Within RPBE on rescaled r2SCAN geometries, one P atom captured by the Ti monovacancy in tetragonal TiAlN₂ in I4₁/amd (P with 3 NN N, one host atom moved: Al_Al → Al_Ti) (remark: not checked against measurements; the small cell strains the interstitial, raising its energy; the lone vacancy reconstructs, with one Al atom moved from its own site to a site of Ti) is found to have a binding energy of interstitial P to the vacancy (positive if they attract, without zero-point energy) of 3.35 eV and a binding energy of interstitial P to the vacancy (positive if they attract, with zero-point energy from r2SCAN) of 3.37 eV.